DFT results

According to PBE, a neutral Zr vacancy in Zr₂CO (No. 166) (28 atoms/cell) has a density of states within about 0.4 eV of the Fermi level of 0.267 states/eV per atom.